Simulation summary

## Al3PAs2 (space group P3m1), +2% uniaxial strain along [1-100], other dimensions held
DSH results
calculated lowest direct bandgap: 2.896 eV

## Al3Ca4LiN6 (space group #229)
SCAN+rVV10 results
calculated lowest direct bandgap: 0.553 eV

## CsPbBr3 (cesium lead bromide) (space group #140)
revM06 results
calculated lowest direct bandgap: 4.103 eV

## Ca3S2Se (space group #164), -1.2% biaxial strain in the (10-10) plane
DFT-HSE06 results
calculated lowest direct bandgap: 3.873 eV

## B2NP (space group #115), +1% uniaxial strain along [001]
GFN1-xTB (tight binding) results
calculated lowest direct bandgap: 3.271 eV

## MgSiPAs (space group #24)
DFT-HSE06 results
calculated lowest direct bandgap: 1.911 eV

## chalcopyrite CuAlSe2 (space group I-42d)
rVV10 results
calculated lowest direct bandgap: 0.654 eV
lab value: band gap 2.71 eV (chalcopyrite)

## BiGaMg2O6 (space group #146), -3% biaxial strain in the (10-10) plane
GW (G₀W₀@HSE06) results
calculated lowest direct bandgap: 3.783 eV